YSi2TaO8 [I-4m2], +3% shear strain between [001] and [110]; DFT (PBEsol); minimum optical phonon frequency ω_min at the Γ point (imaginary modes negative) 111.8 cm^-1; average electronic part of the relative permittivity 4.193; static refractive index n(0) averaged over directions 2.048
V6PtSi (vanadium platinum silicide) [Pm-3]; PET-OMat-S (machine-learned potential); minimum optical phonon frequency ω_min at the Γ point (imaginary modes negative) 133.2 cm^-1
BaPd2Sb2 [P4/mmm]; DFT (PBEsol); minimum optical phonon frequency ω_min at the Γ point (imaginary modes negative) 50.07 cm^-1
Ca4FeTaO8 (calcium iron tantalum oxide) [Cmmm]; SevenNet-l3i5 (machine-learned potential); minimum optical phonon frequency ω_min at the Γ point (imaginary modes negative) -167.8 cm^-1
CoAl2 [P-3m1], at 2 GPa; EAM (force field); minimum optical phonon frequency ω_min at the Γ point (imaginary modes negative) 178.8 cm^-1
BAl4As3Sb2 [R3m]; PET-OMat-S (machine-learned potential); minimum optical phonon frequency ω_min at the Γ point (imaginary modes negative) 37.61 cm^-1
delafossite silver indium oxide [R-3m]; DFT (PBEsol); minimum optical phonon frequency ω_min at the Γ point (imaginary modes negative) 83.71 cm^-1
SbTaO4 [Cmmm]; DFT (PBEsol); minimum optical phonon frequency ω_min at the Γ point (imaginary modes negative) -191.7 cm^-1
As3Sb [Pm]; DFT-LDA; minimum optical phonon frequency ω_min at the Γ point (imaginary modes negative) 65.38 cm^-1
molybdenum diselenide (MoSe2), 2D form, -0.5% biaxial strain in its plane; revPBE; minimum optical phonon frequency ω_min at the Γ point (imaginary modes negative) 155.0 cm^-1
AuGaO2 [P3m1]; DFT (PBE); minimum optical phonon frequency ω_min at the Γ point (imaginary modes negative) -97.59 cm^-1
NbWO5 [I4mm]; MACE-MPA-0 (machine-learned potential); minimum optical phonon frequency ω_min at the Γ point (imaginary modes negative) -302.1 cm^-1